First-principles data

Al<sub>3</sub>NiV<sub>12</sub> (No. 47) / r2SCAN meta-GGA / unscreened plasma frequency 2.46 eV / r.m.s. Fermi speed 1.61 ×10⁵ m/s / resistivity–mean free path product (ρλ) 14.1 ×10⁻¹⁶ Ω m² / plasma frequency along the direction where it is lowest 1.99 eV / plasma frequency along the direction where it is highest 2.70 eV / ρλ product along the best axis 12.1 ×10⁻¹⁶ Ω m²
Cu<sub>5</sub>Pt<sub>4</sub>Ni<sub>2</sub> (No. 10) / r2SCAN meta-GGA / unscreened plasma frequency 4.04 eV / r.m.s. Fermi speed 3.60 ×10⁵ m/s / resistivity–mean free path product (ρλ) 12.0 ×10⁻¹⁶ Ω m² / plasma frequency along the direction where it is lowest 2.16 eV / plasma frequency along the direction where it is highest 5.82 eV / ρλ product along the best axis 6.07 ×10⁻¹⁶ Ω m²
Fe<sub>8</sub>ScY<sub>3</sub> (No. 160) / r2SCAN meta-GGA / unscreened plasma frequency 3.03 eV / r.m.s. Fermi speed 2.22 ×10⁵ m/s / resistivity–mean free path product (ρλ) 16.8 ×10⁻¹⁶ Ω m² / plasma frequency along the direction where it is lowest 2.98 eV / plasma frequency along the direction where it is highest 3.05 eV / ρλ product along the best axis 16.1 ×10⁻¹⁶ Ω m²
PdPtAgIn (F-43m) / r2SCAN meta-GGA / unscreened plasma frequency 7.20 eV / r.m.s. Fermi speed 9.49 ×10⁵ m/s / resistivity–mean free path product (ρλ) 9.32 ×10⁻¹⁶ Ω m²
GaMn<sub>3</sub>Ti<sub>4</sub> (No. 123) / r2SCAN meta-GGA / unscreened plasma frequency 3.20 eV / r.m.s. Fermi speed 3.42 ×10⁵ m/s / resistivity–mean free path product (ρλ) 17.8 ×10⁻¹⁶ Ω m² / plasma frequency along the direction where it is lowest 2.19 eV / plasma frequency along the direction where it is highest 3.60 eV / ρλ product along the best axis 13.7 ×10⁻¹⁶ Ω m²
AlNi<sub>5</sub>Mg<sub>2</sub>B<sub>2</sub> (No. 127) / r2SCAN meta-GGA / unscreened plasma frequency 4.24 eV / r.m.s. Fermi speed 3.85 ×10⁵ m/s / resistivity–mean free path product (ρλ) 12.0 ×10⁻¹⁶ Ω m² / plasma frequency along the direction where it is lowest 3.05 eV / plasma frequency along the direction where it is highest 5.95 eV / ρλ product along the best axis 6.92 ×10⁻¹⁶ Ω m²
PtRuO4 (Cmmm) / r2SCAN meta-GGA / unscreened plasma frequency 0.34 eV / r.m.s. Fermi speed 1.15 ×10⁵ m/s / resistivity–mean free path product (ρλ) 527 ×10⁻¹⁶ Ω m² / plasma frequency along the direction where it is lowest 0.30 eV / plasma frequency along the direction where it is highest 0.36 eV / ρλ product along the best axis 464 ×10⁻¹⁶ Ω m²
Rh2Si (Pnma) / r2SCAN meta-GGA / unscreened plasma frequency 3.10 eV / r.m.s. Fermi speed 2.52 ×10⁵ m/s / resistivity–mean free path product (ρλ) 14.2 ×10⁻¹⁶ Ω m² / plasma frequency along the direction where it is lowest 2.87 eV / plasma frequency along the direction where it is highest 3.45 eV / ρλ product along the best axis 11.7 ×10⁻¹⁶ Ω m²
GaRu<sub>2</sub>Sc<sub>8</sub> (No. 44) / r2SCAN meta-GGA / unscreened plasma frequency 1.64 eV / r.m.s. Fermi speed 1.74 ×10⁵ m/s / resistivity–mean free path product (ρλ) 34.0 ×10⁻¹⁶ Ω m² / plasma frequency along the direction where it is lowest 1.03 eV / plasma frequency along the direction where it is highest 1.89 eV / ρλ product along the best axis 25.1 ×10⁻¹⁶ Ω m²
CrHfGe (No. 139) / r2SCAN meta-GGA / unscreened plasma frequency 3.27 eV / r.m.s. Fermi speed 4.20 ×10⁵ m/s / resistivity–mean free path product (ρλ) 20.7 ×10⁻¹⁶ Ω m² / plasma frequency along the direction where it is lowest 2.55 eV / plasma frequency along the direction where it is highest 3.58 eV / ρλ product along the best axis 17.0 ×10⁻¹⁶ Ω m²
InNi<sub>6</sub>Sc<sub>13</sub> (No. 166) / r2SCAN meta-GGA / unscreened plasma frequency 1.52 eV / r.m.s. Fermi speed 1.34 ×10⁵ m/s / resistivity–mean free path product (ρλ) 31.3 ×10⁻¹⁶ Ω m² / plasma frequency along the direction where it is lowest 1.12 eV / plasma frequency along the direction where it is highest 1.68 eV / ρλ product along the best axis 25.9 ×10⁻¹⁶ Ω m²
SnPd<sub>4</sub>Ca<sub>2</sub>Sb<sub>3</sub> (No. 115) / r2SCAN meta-GGA / unscreened plasma frequency 4.77 eV / r.m.s. Fermi speed 6.48 ×10⁵ m/s / resistivity–mean free path product (ρλ) 14.5 ×10⁻¹⁶ Ω m² / plasma frequency along the direction where it is lowest 4.42 eV / plasma frequency along the direction where it is highest 4.94 eV / ρλ product along the best axis 13.4 ×10⁻¹⁶ Ω m²
Rh<sub>2</sub>BaP<sub>2</sub> (No. 15) / r2SCAN meta-GGA / unscreened plasma frequency 2.34 eV / r.m.s. Fermi speed 3.55 ×10⁵ m/s / resistivity–mean free path product (ρλ) 34.2 ×10⁻¹⁶ Ω m² / plasma frequency along the direction where it is lowest 1.95 eV / plasma frequency along the direction where it is highest 2.75 eV / ρλ product along the best axis 25.4 ×10⁻¹⁶ Ω m²
Fe<sub>2</sub>SrAsN (No. 63) / r2SCAN meta-GGA / unscreened plasma frequency 0.73 eV / r.m.s. Fermi speed 1.90 ×10⁵ m/s / resistivity–mean free path product (ρλ) 204 ×10⁻¹⁶ Ω m² / plasma frequency along the direction where it is lowest 0.39 eV / plasma frequency along the direction where it is highest 1.01 eV / ρλ product along the best axis 125 ×10⁻¹⁶ Ω m²
Ni<sub>9</sub>Zr<sub>2</sub>Ca (No. 166) / r2SCAN meta-GGA / unscreened plasma frequency 2.63 eV / r.m.s. Fermi speed 2.06 ×10⁵ m/s / resistivity–mean free path product (ρλ) 16.7 ×10⁻¹⁶ Ω m² / plasma frequency along the direction where it is lowest 2.24 eV / plasma frequency along the direction where it is highest 2.80 eV / ρλ product along the best axis 15.4 ×10⁻¹⁶ Ω m²
In<sub>2</sub>MgSr<sub>3</sub> (No. 123) / r2SCAN meta-GGA / unscreened plasma frequency 4.62 eV / r.m.s. Fermi speed 6.72 ×10⁵ m/s / resistivity–mean free path product (ρλ) 16.4 ×10⁻¹⁶ Ω m² / plasma frequency along the direction where it is lowest 4.37 eV / plasma frequency along the direction where it is highest 4.74 eV / ρλ product along the best axis 15.7 ×10⁻¹⁶ Ω m²